Formula  Space group  Method  Remark  Volume per atom [Å³/atom]
tetragonal NiPtPd4Au2  I4/mmm  EAM (force field)  -  14.9
hexagonal Y3FeAl5  P-62m  DFT-HSE06  not the ground state; doubtful  20.6